DFT results

rutile germania, N–N defect pair (NO–NO), charge 0, spin 1, about C2h symmetry, nucleus: N with 3 Ge at 1.91 to 1.94 Å, part of the defect and with the most spin, mean of 2 alike by DD-PBE0 on HSE06 geometries -> ¹⁴N isotropic hyperfine coupling constant 16.7 MHz, nitrogen-14 anisotropic hyperfine parameter (A∥ − a)/2 21.2 MHz, ¹⁴N quadrupole coupling constant e²qQ/h 3.90 MHz, net spin within the atom's Voronoi cell 0.898 electrons
germanium (100) surface in the 2×1 reconstruction with one hydrogen atom bonded to each dimer atom, N atom (in C8H24N4Ta; bonded to 2 C and Ta; N-C 1.45 Å, N-Ta 1.95 Å) of the adsorbed product of the step Ge-H* + Ta(NMe2)5 → Ge-Ta(NMe2)4* + HNMe2, coverage = 0.78/nm2 by r2SCAN+rVV10 (remark: the product may have lower forms) -> perpendicular height above the outermost heavy atom of the adsorbate-free substrate 3.5 angstrom
cubic Mo3Al (space group Pm-3n), Re atom occupying a Mo lattice site (ReMo) by optB86b-vdW on r2SCAN geometries (remark: not checked against measurements) -> defect formation energy of dissolved Re, chemical potentials fixed by bulk Re and bulk Mo 0.09 eV
Si(110) with a single fluorine atom chemisorbed on each first-layer silicon atom, etch step (*Si)SiF3 + H2O(g) → *SiH + SiF3(OH)(g) (H2O breaking the last Si-Si back bond; once the site has reacted with 2 F2), lateral cell size: 1.25 nm² by r2SCAN+rVV10 -> Si-O distance at the transition state (a bond that the reaction forms) 1.76 Å, Si-H distance at the transition state (a bond that the reaction forms) 3.89 Å, scissile O–H bond length in the transition structure 0.99 angstrom, scissile Si–Si bond length in the transition-state geometry 3.04 angstrom
amorphous InGaZnO_x (In/Ga/Zn molar ratio 5/1/6), O atom (bonded to 1 In, 1 Ga and 1 Zn; 3.10 Å from the defect) at interstitial H (charge +1; as a hydroxyl; nearest metals Zn at 2.4 Å, Ga at 2.6 Å, Zn at 2.6 Å, Zn at 2.7 Å and In at 2.8 Å) by r²SCAN (remark: not checked against measurements; a learned potential made the glass; without the cell's charged background, about 0.2 eV higher per unit of positive charge; with the core hole its sign may differ) -> O 1s binding energy shift without final-state effects, relative to the O average in the defect-free film 0.51 eV, ΔEB(O 1s, initial state) with respect to the same site in the defect-free cell 0.07 eV
the reaction NH3* → NH2* + H* on Ru(10-15) precovered with 2.2 tmm per nm², 1.35 nm² cell, tmm: trimethylenemethane by optB88-vdW//rev-vdW-DF2 (remark: the same calculation in rev-vdW-DF2 missed its lab check on clean surfaces' barriers; the layer has a lower arrangement that the search missed; counts from the reactant's rearranged layer; the top may be too high, as its layer is in a higher form than the reactant's; the search may have missed a lower arrangement of the layer) -> transition-state energy relative to that on the clean surface, both referenced to the gas phase 0.28 eV
fluorinated (-111) surface of monoclinic ZrO2 with 18.0 F atoms per nm², top Zr atom (originally bonded to 6 F; already out on the surface, 6.4 Å from its lattice site) carrying 2 acnac (the surface has 2 F fewer; acnac = 4-iminopent-2-en-2-olate), for a reconstructed variant of the surface, lateral cell area 1.33 nm² by r2SCAN+rVV10 (remark: includes a rearrangement of the surface; the surface has many rebuilt forms, and lower ones may exist; the surface is metastable, as it has a lower form) -> Bader charge of the Zr atom 2.71 e, Σq_Bader over the ligands -0.98 e, outward shift of the Zr atom -0.10 angstrom, shortest bond length between the Zr atom and the surface 2.18 angstrom, number of surface atoms still bonded to the Zr atom 3
amorphous indium zinc oxide with an atomic In:Zn ratio of 1:5, O atom (bonded to 5 Zn; to 4 Zn without the defect; 3.57 Å from the defect) at interstitial H (charge -1; as a hydroxyl; nearest metals Zn at 2.0 Å, Zn at 2.3 Å, Zn at 2.5 Å, Zn at 2.5 Å and Zn at 2.8 Å) by r²SCAN (remark: such values missed their lab check; a learned potential made the glass; it may ionize in a larger cell; metals trap two of the electrons, and in HSE06 such forms are almost never as stable as charge +1) -> ¹⁷O quadrupole coupling constant (C_Q) 2.71 MHz, quadrupole asymmetry parameter η 0.74
α-cristobalite SiO2(101) with 4.9 single silanols per nm², band of the scissor of SiH2 bonded to N and O (one mode per cell) at the reacting site after the step O-SiMe3* + SiH2(NEt2)2 → O-SiH2(NEt2)* + SiMe3(NEt2) (earlier: SiMe3(NMe2) binds at O-H and loses NMe2 as HNMe2), 1.6 nm² cell by rev-vdW-DF2 (remark: such values missed their lab check in r2SCAN+rVV10; the product may have lower forms) -> wave number (harmonic) 928 cm^-1
polar orthorhombic (Pca21) HfO2 with Lu on 6.25% of the cation sites and compensating vacancies on 1.56% of the O sites, (111) film at 0% biaxial strain, one quasi-random Hf30Lu2O63 cell, lowest unconstrained path found for polarization reversal in 32 formula units by r2SCAN+rVV10 (remark: not checked against measurements) -> transition-state energy for polarization switching, relative to the initial polar state 48.0 meV per formula unit
a free-standing (-111) film of 6 cation layers cut from monoclinic (P21/c) Hf0.5Zr0.5O2, Hf and Zr in alternate planes, bare, doped with 1 Y for Hf and 1 interstitial H per 44 Å² cell, dopants in the outermost cation layer by one-shot HSE06 on r2SCAN+rVV10 orbitals and geometries (remark: not checked against measurements) -> doping energy with bixbyite Y2O3 and H2O as reservoirs and monoclinic HfO2 as product phase -1.533 eV per Y
reaction Si2Cl6* → SiCl2SiCl3* + Cl* on Si-terminated PtSi(011) (axes b < a < c) precovered with 5.7 Cl per nm², periodic surface cell of 1.58 square nanometres by rev-vdW-DF2 (remark: this method missed its lab check on clean surfaces' barriers; the surface itself rearranges; DFT didn't follow the whole path; it binds differently on the clean surface) -> transition-state energy relative to that on the clean surface, both referenced to the gas phase 1.95 eV